Simulation summary

DFT-PBEsol predicts that NaScPb2O6 (space group R3) (+0.5% biaxial strain in the (10-10) plane) (remark: without LO-TO splitting) has a highest-frequency Γ mode without LO–TO splitting of 561 cm^-1.
SevenNet-l3i5+D3(BJ) (machine-learned potential) gives Cl<sub>4</sub>SSc<sub>4</sub>Se<sub>3</sub> (space group Fmm2) ((001) biaxial strain, ε = -1%) (remark: without LO-TO splitting) a highest-frequency Γ mode without LO–TO splitting of 316 cm^-1.
PET-OMat-S (machine-learned potential) gives HfNbIn (space group I4mm) (remark: without LO-TO splitting) a highest-frequency Γ mode without LO–TO splitting of 175 cm^-1.
DFT-r2SCAN predicts that Ag<sub>2</sub>BaSn<sub>2</sub> (space group I4/mmm) ((100) biaxial strain, ε = +0.75%) (remark: without LO-TO splitting) has a highest-frequency Γ mode without LO–TO splitting of 145 cm^-1.